Simulation summary

At the DFT-r2SCAN level, the (B_Ga–Hᵢ) defect complex in Ga1 N1 (charge +1, Cs symmetry, local vibrational mode: the 3rd highest of 13) shows a harmonic wavenumber of 934 cm-1, a harmonic wavenumber (D in place of the defect's H) of 923 cm-1 and a harmonic wavenumber (¹⁰B in place of ¹¹B at the defect's B) of 962 cm-1.
According to optB88-vdW//r2SCAN+rVV10, the reaction [C3H9O3Si]* + HfCl4 → Cl* + [C3H9O3Si]HfCl3* at a full inhibitor layer of trimethoxy(phenyl)silane (bound by SiPh(OMe)3 → SiC9H13O3* + ½ H2; 1.3 per nm²) on bare W(110) (1.48 nm² cell) (remark: not checked against measurements; a lower path may exist; the top may be a constrained point on the way into the layer) has a transition-state energy (relative to the separated reactants) of -0.97 eV.
At the r2SCAN+rVV10 level, HF adsorbed on Ir(111), with a quarter layer of O in fcc hollows (2×2) (coverage 0.98 per nm², reacted: split into F (on Ir) and H (on O), 1 F-H bond opened) (remark: not checked against measurements; other products may be lower) shows a reactive adsorption energy from the gas (negative if exothermic) of -0.53 eV.
According to LAK with a full core hole on r2SCAN geometries, an O atom (neighbours In at 2.05 Å (which has 5 O), In at 2.08 Å (5 O), In at 2.20 Å (6 O); 2.98 Å from the defect) at an O vacancy (charge +2; the missing O was bonded to 1 In, 1 Ga and 2 Zn; nearest metals Zn at 2.0 Å, Zn at 2.3 Å, In at 2.6 Å, Ga at 2.6 Å and In at 3.3 Å) in amorphous multicomponent oxide with In, Ga and Zn cations in a mole ratio of 3:1:2 (1 eV broadening, energy scale calibrated to ZnO's measured peak) (remark: such values missed their lab check; a learned potential made the glass) has a peak energy of the O K-edge absorption (5th of 5 peaks) of 544.0 eV.
At the r2SCAN-D4//ωB97X-D3(BJ) level, the polar dissociation of an isolated RuF₃(NH₂) molecule to RuF₂(NH₂)⁺ and F⁻ by electron impact (remark: not checked against measurements; a ground state's spin is unsure) shows a thermochemical threshold energy at 0 K of 9.24 eV.
According to r2SCAN+rVV10, one Ar atom in amorphous ZrO2 (at one cell's lowest site, centred 2.13 Å from the nearest atom of the undisturbed glass, closest contact Ar to O 2.62 Å, at rest) (remark: a learned potential made the glass) has a harmonic wavenumber of the guest with the glass held still (highest mode) of 250 cm-1, a harmonic wavenumber of the guest with the glass held still (2nd highest mode) of 170 cm-1 and a harmonic wavenumber of the guest with the glass held still (3rd highest mode) of 150 cm-1.
At the HSE06 (partly with r2SCAN force constants) + T-matrix and Boltzmann transport level, Rh_C in cubic diamond (C) (charge +1, no free-carrier scattering) (remark: the same calculation in r2SCAN missed its lab check on dopants that give free carriers; from a small supercell, whose images affect the defect strongly) shows a lattice thermal conductivity at 300 K (1e17 defects/cm³) of 2580 W/(m K), a lattice thermal conductivity at 300 K (1e18 defects/cm³) of 2410 W/(m K), a lattice thermal conductivity at 300 K (1e19 defects/cm³) of 1720 W/(m K) and a lattice thermal conductivity at 300 K (1e20 defects/cm³) of 599 W/(m K).
At the r2SCAN+rVV10 level, the reaction O-H* + Sn(NMe2)4 → O-Sn(NMe2)3* + HNMe2 (first ligand exchange) on hydroxylated wurtzite ZnO(0001), with 5.6 bridging OH per nm² (1.08 nm² cell) (remark: this method missed its lab check on barriers; the polar slab has an unscreened field) shows an activation barrier (from the adsorbed state) of 0.28 eV, a transition-state energy (relative to the separated reactants) of -2.21 eV, a reverse barrier (from the adsorbed products) of 0.62 eV and an overall barrier (largest rise from any state to a later one, desorption included) of 0.90 eV.